Task: estimate the r²SCAN result for the tetragonal Na1 Se4 Tl3 (2 1 0) surface (P4/mcc, No. 124) (remark: perhaps lowered by a distortion).
Answer: surface energy γ 0.25 J/m²

Task: estimate the r²SCAN result for hexagonal K1 O9 U3 (P6/mmm, No. 191).
Answer: ΔH_f -3.22 eV per atom